Simulation summary

LAK with a full core hole on r2SCAN geometries gives an O atom (neighbours Ga at 1.85 Å (which has 4 O), Ga at 1.90 Å (5 O), In at 2.10 Å (6 O); 2.37 Å from the defect) at an O vacancy (charge +2; the missing O was bonded to 1 In and 2 Ga; nearest metals In at 2.3 Å, Ga at 2.5 Å, Ga at 2.9 Å, Ga at 3.1 Å and Ga at 3.3 Å) in amorphous In-Ga oxide (In:Ga = 1:5) (1 eV broadening, energy scale calibrated to ZnO's measured peak) (remark: such values missed their lab check; a learned potential made the glass; includes a lasting rearrangement of the glass) a peak energy of the O K-edge absorption (5th of 5 peaks) of 543.2 eV.